DFT results

| compound | system | method | remark | result |
|---|---|---|---|---|
| bare Cu(111) surface | reaction HfCp(NMe2)3 → C11H22HfN3* + H* (by C-H scission; HfCp(NMe2)3 = (cyclopentadienyl)tris(dimethylamido)hafnium) at a full inhibitor layer of hexanethiol (bound by HexSH → C6H13S* + ½ H2; 6.1 per nm²), less one molecule per cell,, supercell area 1.48 nm², p_gas = 10 Pa | transition-state theory on optB88-vdW//r²SCAN+rVV10 | not checked against measurements; a lower path may exist; a surface atom is drawn up, over an unknown barrier; from a constrained structure, not a true saddle; with estimated vibrations | Arrhenius activation energy of the reaction from the adsorbed state at 250 °C 3.39 eV; log10 of the first-order rate constant for reaction of the adsorbed species, in s⁻¹, at 250 °C -19.9; log10 of the reactive sticking probability at 250 °C -32.1 |
| gaseous InH2(NHMe) | name: dihydrido(methylamido)indium | binary-encounter-Bethe (BEB) theory on Hartree-Fock orbitals with an ωB97M-V threshold | not checked against measurements | total electron ionization cross section at 10 eV 0.283 Å²; total electron ionization cross section at 12 eV 0.765 Å²; total electron ionization cross section at 15 eV 1.91 Å²; total electron ionization cross section at 20 eV 4.12 Å²; total electron ionization cross section at 30 eV 7.10 Å²; total electron ionization cross section at 50 eV 9.71 Å² |
| gaseous AlHBr⁻ | anion of: bromohydridoaluminium | ωB97M-V//ωB97X-D3(BJ) | - | ground-state spin multiplicity (2S + 1) 1 |
| H-terminated Si(001)-(2×1) | band of the Ge-H stretch of GeH bonded to Ge and two Si (2 modes per cell) at the reacting site before the step BH3(g) + H* → BH2* + H2(g) (at a surface Ge atom next to Ge), computational cell 2.4 nm² in area | rev-vdW-DF2 | - | avg. bond length (stretching bonds) 1.553 Å |